Calculated properties

[r2SCAN, against HSE06's band edges] ZnBe₄Te₅ (space group R3m, rhombohedral), Hᵢ: donor transition level below the conduction band minimum = 1.89 eV, acceptor level above the VBM = 0.56 eV, ionisation energy of the defect's deepest level with respect to the closer band edge = 0.56 eV, formation energy of H_i⁺ at the VBM relative to H₂ gas = 1.64 eV